Simulation summary

BaIr2SnSb (#11) by r2SCAN => Fermi-level density of states 0.70 per eV per atom